## trigonal Ga5As5H5I2BrCl2 (space group P3m1, trigonal), gap: HSE06, wavelength: 589, thickness: 500
an independent-particle absorption spectrum with spin-orbit coupling (r2SCAN, with HSE06's shift) results
computed absorption onset relative to the band gap with spin–orbit coupling: 0.66 eV
refractive index n at 589 nm (with SOC): 2.68
optical birefringence at λ = 589 nm with spin-orbit interaction: 0.555

## cubic Na16In4GeTe12 (space group I23, cubic), gap: HSE06, wavelength: 248, thickness: 500
an independent-particle absorption spectrum with spin-orbit coupling (r2SCAN, with HSE06's shift) results
computed absorption onset relative to the band gap with spin–orbit coupling: 0.04 eV
refractive index n at 248 nm (with SOC): 2.55
optical birefringence at λ = 248 nm with spin-orbit interaction: 0.000

## tetragonal Zn10Si9As12P4Te4 (space group I-4, tetragonal), gap: HSE06, wavelength: 800, thickness: 500
an independent-particle absorption spectrum with spin-orbit coupling (r2SCAN, with HSE06's shift) results
computed absorption onset relative to the band gap with spin–orbit coupling: 0.29 eV
refractive index n at 800 nm (with SOC): 3.40
optical birefringence at λ = 800 nm with spin-orbit interaction: 0.022